Computed values

At the r2SCAN+rVV10 level, CsHgI3 in P21/c shows an enthalpy of formation of -0.9 eV per atom.

At the HSE06 level, NaCuSnSe2 in P63mc shows an enthalpy of formation of -0.6 eV per atom.

According to HSE06, KTe in P63/mmc has an enthalpy of formation of -1.0 eV per atom.

At the r²SCAN level, HfPdGa in P-62c shows an enthalpy of formation of -0.7 eV per atom.

At the r²SCAN level, Hf2Si2AsSe in P4/nmm (no spin) shows an enthalpy of formation of -0.9 eV per atom.

At the r2SCAN+U level, Fe2UO6 in P42/mnm shows an enthalpy of formation of -2.3 eV per atom.

At the r2SCAN+rVV10 level, Cs4Sn5 in I4 shows an enthalpy of formation of -0.2 eV per atom.

According to r²SCAN, Np2Se4S in P42/nmc has an enthalpy of formation of -1.5 eV per atom.

At the r²SCAN level, KPt2Al3 in P-3m1 shows an enthalpy of formation of -0.7 eV per atom.

At the PBE level, HfCo2Be3 in P6/mmm shows an enthalpy of formation of -0.3 eV per atom.

At the r²SCAN level, Li2Fe3Ni9AlP6 in P-6 shows an enthalpy of formation of -0.6 eV per atom.

According to r2SCAN+rVV10, RbAuO in Pnma has an enthalpy of formation of -0.9 eV per atom.

According to r2SCAN+rVV10, RbIrCl6 in R-3m has an enthalpy of formation of -1.0 eV per atom.

At the r2SCAN+D4 level, N2S3O2 in C2/c shows an enthalpy of formation of -0.1 eV per atom.

According to r2SCAN+rVV10, Cu2S in P42/mnm has an enthalpy of formation of -0.2 eV per atom. In experiments on Cu2S (chalcocite, P21/c), the formation enthalpy is -81.2 kJ/mol (298.15 K).

At the r2SCAN+U+rVV10 level, NiTeO4 in P21/c shows an enthalpy of formation of -1.2 eV per atom.

At the r2SCAN+rVV10 level, Zr3O5(SeO4) in P-3 shows an enthalpy of formation of -2.8 eV per atom.

At the r2SCAN+rVV10 level, Cs2TcNCl5 in I4mm shows an enthalpy of formation of -1.5 eV per atom.

According to r2SCAN+rVV10, ordered InTe0.5S0.5 in R3m has an enthalpy of formation of -0.5 eV per atom.

At the r²SCAN level, Sr7S2Br10 in Pm shows an enthalpy of formation of -2.4 eV per atom.

According to r2SCAN+U, Ni(ClO2)Cl2 in Pc has an enthalpy of formation of -0.5 eV per atom.

At the HSE06+D3 level, Lu2CdSe4 in Fd-3m shows an enthalpy of formation of -1.7 eV per atom.

According to r2SCAN+rVV10, K2Mn2CrS4 in Ibam has an enthalpy of formation of -1.2 eV per atom.

At the r2SCAN0 level, Cs2KLaCl6 in R-3 shows an enthalpy of formation of -2.5 eV per atom.